DFT results

r2SCAN+rVV10 run on RbThSnP3 [Cmcm] finished: formation energy = -0.75 eV/atom
HSE06 run on Ti2GeSeS4 [#11] finished: formation energy = -1.14 eV/atom
r2SCAN run on Rb4Mg4RhBi3 [#12] finished: formation energy = -0.39 eV/atom
HSEsol run on orthorhombic LaInO3 [Pnma] finished: formation energy = -2.68 eV/atom
r2SCAN run on CuAu3Be4 [#146] finished: formation energy = -0.11 eV/atom
r2SCAN run on cubic perovskite RbTaO3 finished: formation energy = -2.84 eV/atom
r2SCAN run on Ni7Ti9O24 [R3] finished: formation energy = -2.56 eV/atom
r2SCAN run on CaTa2O6 [#136] finished: formation energy = -3.22 eV/atom
r2SCAN run on SrCd3B8O16 [#173] finished: formation energy = -2.42 eV/atom
r2SCAN+rVV10 run on La3ZnInS7 [P63] finished: formation energy = -1.90 eV/atom
r2SCAN run on Hf3VC4 [C2/m] finished: formation energy = -0.86 eV/atom
r2SCAN run on Pt8GeB3 [#164] finished: formation energy = -0.18 eV/atom
r2SCAN+rVV10 run on Rb4SrGd2ThO8 [C2/m] finished: formation energy = -2.89 eV/atom
r2SCAN run on Ag2GaO4 [#141] finished: formation energy = -0.68 eV/atom
r2SCANh run on TlAg47S24 [Amm2] finished: formation energy = -0.16 eV/atom
r2SCAN+rVV10 run on Tl2Bi2SnO6 [#147] finished: formation energy = -1.28 eV/atom